Computed values

| Crystal | Case | Method | Remark | Energy of the transition state relative to the gas-phase reactant [eV] |
|---|---|---|---|---|
| decomposition of surface-bound Al(CH3)2Br to surface-bound Al(CH3)2 and bromine adatom on Mo(110) | - | r2SCAN+rVV10//rev-vdW-DF2 | the same calculation in rev-vdW-DF2 missed its lab check; an earlier saddle may be higher; a reactant or product has no intact minimum | -2.73 |
| elementary step SiClI3* → SiI3* + Cl* at the Ni/Si-terminated (111) surface of NiSi | - | RPBE//rev-vdW-DF2 | the path may rise further; a lower path, on which other bonds change too, may exist; only an estimate, as no saddle converged | 0.91 |
| elementary step HCOOH* → HCOO* + H* on CO-covered Rh(111) with 9.9 preadsorbed CO per nm² | in-plane cell area 1.01 nm² | RPBE//rev-vdW-DF2 | the barrier may be too high, as the path starts above the reactants' lowest state; any barrier to entering the layer is left out | 1.41 |
| the reaction SiH2Cl2* → SiH2Cl* + Cl* on Ir(111) | - | RPBE//rev-vdW-DF2 | it probably has a faster way to split; only an estimate, as no saddle converged; a reactant or product has no intact minimum | 0.56 |
| reaction Ru(C6H6)(chd)* → Ru(C6H6)* + chd* on Ru(0001) precovered with 5.0 O per nm² | 1.59 nm² cell, chd: 1,3-cyclohexadiene | rev-vdW-DF2 | this method missed its lab check on clean surfaces' barriers; the path may rise further; any barrier to entering the layer is left out; only an estimate, as no saddle converged | -0.48 |
| Si2Cl6(ads) → SiCl2SiCl3(ads) + Cl(ads) on Si-terminated C54-phase TiSi2(111) | - | RPBE//rev-vdW-DF2 | - | 1.27 |
| conversion of the SiH3OC(CH3)(CHC(CH3)(O)) adsorbate to acetylacetonate and SiH3 adspecies at the Si-terminated (011) face of IrSi (Miller indices for a unit cell with b < a < c) | acac: acetylacetonate | RPBE//rev-vdW-DF2 | the path may rise further; it probably has a faster way to split; only an estimate, as no saddle converged; further bonds break past the saddle | 0.88 |
| elementary step AlF2I* → AlF2* + I* at the Al/Ni-terminated (110) surface of NiAl | - | r2SCAN+rVV10//rev-vdW-DF2 | the same calculation in rev-vdW-DF2 missed its lab check | -2.23 |
| the reaction H2O* → OH* + H* on Si-terminated tetragonal MoSi2(112) precovered with 12.1 O per nm² | 1.24 nm² cell | RPBE//rev-vdW-DF2 | the layer has a lower arrangement that the search missed; the surface itself rearranges; may include a further rebuilding of the surface; any barrier to entering the layer is left out | 0.04 |